First-principles data

formula & case & functional & remark & segregation energy from a substitutional site in bulk Ru (negative if bound) (most stable site) [eV] \\
\hline
Pd solute at the hcp Ru Σ7 (0001) twist grain boundary & one segregated atom for every 1.33 nm² of boundary & DFT (PBEsol) & the same calculation in r2SCAN missed its lab check & -0.41 \\